r2SCAN+SOC predicts that SrCa3Ge2 (space group Pmc2_1, orthorhombic) has a VB spin splitting of 6 meV, a spin-splitting coefficient α_VB of 0.14 eV Å and a conduction-electron spin splitting of 0.00 meV.

r2SCAN+SOC gives Rb3PbCl5 (space group Pnma, orthorhombic) a VB spin splitting of 0.00 meV, a spin-splitting coefficient α_VB of 0.00 eV Å, a conduction-electron spin splitting of 0.00 meV and a conduction-band spin-splitting coefficient α of 0.00 eV Å.